DFT results

r²SCAN predicts that a neutral scandium-on-zirconium antisite defect (Sc_Zr) in Sc₃ZrSn₂ (space group #115) (periodic cell with 24 atoms) has a mean outward shift of the defect site's first shell of neighbours of 0.003 Å and a largest shift of a host atom of 0.023 Å.

HSE gives a neutral Se vacancy (site 3 of 3) in SrAg2SiSSe3 (space group P1) (32-atom cell) a mean outward shift of the defect site's first shell of neighbours of -0.576 Å and a largest shift of a host atom of 1.561 Å.

GGA-PBEsol gives the neutral cobalt vacancy (V_Co) (next to 6 Co, 4 Pt and 2 Rh) in RhCo₅Pt₂ (space group #139) (periodic cell with 32 atoms) a mean outward shift of the defect site's first shell of neighbours of -0.006 Å and a largest shift of a host atom of 0.043 Å.

r2SCAN+D3(BJ) gives the neutral tantalum vacancy (V_Ta) in HfTaSnS₆ (space group #156) (periodic cell with 36 atoms) a mean outward shift of the defect site's first shell of neighbours of 0.021 Å and a largest shift of a host atom of 0.134 Å.

r²SCAN gives a neutral Rh-on-Mn antisite in MnRhAs (space group P63mc) (36-atom cell) a mean outward shift of the defect site's first shell of neighbours of -0.011 Å and a largest shift of a host atom of 0.058 Å.

r²SCAN gives the neutral cobalt vacancy (V_Co) (12-fold site) in Zr₄Co₇Ge₃Si₃ (space group #160) (periodic cell with 34 atoms) a mean outward shift of the defect site's first shell of neighbours of -0.018 Å and a largest shift of a host atom of 0.080 Å.

r²SCAN predicts that the neutral fluorine vacancy (V_F) in BaAlGeF (space group #129) (periodic cell with 32 atoms) has a mean outward shift of the defect site's first shell of neighbours of 0.173 Å and a largest shift of a host atom of 0.192 Å.

r²SCAN gives the neutral molybdenum vacancy (V_Mo) (next to 2 Mo, 4 Nb and 2 Ta) in TaNb₂Mo₅ (space group #139) (periodic cell with 32 atoms) a mean outward shift of the defect site's first shell of neighbours of -0.022 Å and a largest shift of a host atom of 0.079 Å.

r2SCAN+D3(BJ) gives the neutral oxygen vacancy (V_O) (next to 3 Cd and 1 Sn) in CdSnO₂ (space group #1) (periodic cell with 24 atoms) a mean outward shift of the defect site's first shell of neighbours of -0.152 Å and a largest shift of a host atom of 0.594 Å.

r²SCAN gives a neutral lead-on-bromine antisite defect (Pb_Br) (site 2 of 2) in Na₂PbMnBr₆ (space group #146) (periodic cell with 30 atoms) a mean outward shift of the defect site's first shell of neighbours of 0.575 Å and a largest shift of a host atom of 2.351 Å.

GGA-PBEsol gives the neutral silicon vacancy (V_Si) (site 13 of 13) in ordered Sn₀.₁₈₇₅Si₀.₈₁₂₅ (space group #8) (periodic cell with 48 atoms) a mean outward shift of the defect site's first shell of neighbours of -0.398 Å and a largest shift of a host atom of 0.925 Å.

r²SCAN gives a neutral silicon-on-tantalum antisite defect (Si_Ta) in HfTa₂WSi₂ (space group #42) (periodic cell with 36 atoms) a mean outward shift of the defect site's first shell of neighbours of -0.005 Å and a largest shift of a host atom of 0.091 Å.

HSE gives the neutral oxygen vacancy (V_O) (site 2 of 2) in Sc₂PbHfO₆ (space group #146) (periodic cell with 40 atoms) a mean outward shift of the defect site's first shell of neighbours of 0.114 Å and a largest shift of a host atom of 0.379 Å.

GGA-PBEsol gives a neutral silver-on-gold antisite defect (Ag_Au) (next to 6 Ba and 1 Pd) in Ba₆PdAu₂Ag (space group #146) (periodic cell with 30 atoms) a mean outward shift of the defect site's first shell of neighbours of 0.042 Å and a largest shift of a host atom of 0.078 Å.

r²SCAN gives a neutral scandium-on-iridium antisite defect (Sc_Ir) in ScIrBi (space group #216) (periodic cell with 24 atoms) a mean outward shift of the defect site's first shell of neighbours of 0.176 Å and a largest shift of a host atom of 0.316 Å.

r²SCAN gives a neutral titanium-on-indium antisite defect (Ti_In) in Ti₃In (space group #225) (periodic cell with 32 atoms) (remark: doubtful) a mean outward shift of the defect site's first shell of neighbours of -0.067 Å and a largest shift of a host atom of 0.067 Å.